{"compound": "P63/mmc WS2(0001) on F-43m CdSe(111)A", "method": "r2SCAN+rVV10 with HSE06 band edges", "valence-band offset (WS2 minus CdSe) [eV]": 0.660, "conduction-band offset (WS2 minus CdSe) [eV]": 0.773}
{"compound": "cubic ZnTe(110)/ferroelectric orthorhombic HfO2(110) stack", "method": "r2SCAN+rVV10 with HSE06 band edges", "valence-band offset (ZnTe minus HfO2) [eV]": 3.27, "conduction-band offset (ZnTe minus HfO2) [eV]": -0.733}